| compound | space group | method | lowest zone-center optical phonon frequency (negative if imaginary) [cm-1] |
|---|---|---|---|
| MgPb2SnTe4 | C2/m | GGA-PBEsol | 44.28 |